{"compound": "alpha-quartz SiO2", "space_group": "P3_221, No. 154", "system": "V_O-H_i complex, charge -1, C1 symmetry, local vibrational mode: the highest of 2, mainly a stretch of Si-H", "method": "r2SCAN", "harmonic wavenumber [cm⁻¹]": 1980, "harmonic frequency with the defect's H replaced by D [cm⁻¹]": 1422, "harmonic vibrational frequency with silicon-30 substituted for silicon-28 at a site 1.53 Å from the defect's hydrogen atom [cm⁻¹]": 1978}
{"compound": "Si", "system": "Pt_Si-C_i complex, charge +1, Cs symmetry, local vibrational mode: the highest of 2", "method": "HSE06 at r2SCAN's lattice", "harmonic vibrational frequency (64-site supercell, single k-point) [cm⁻¹]": 1014}
{"compound": "β-Si3N4", "space_group": "P6_3/m, No. 176", "system": "C_Si-Mg_Si complex, charge 0, C1 symmetry, local vibrational mode: the highest of 4 found about its light atoms, mainly a stretch of N-C", "method": "HSE06 at r2SCAN's lattice", "remark": "further local modes may be missing", "harmonic wavenumber [cm⁻¹]": 1480}